formula & functional & remark & segregation energy relative to the same defect in bulk NiSi2 (negative = favourable) [eV] \\
\hline
diffusion of the pair of substitutional P and a vacancy on Si sites along the Σ5 (310)[001] symmetric tilt grain boundary in fluorite NiSi2 & DFT (PBEsol) & not checked against measurements & -0.63 \\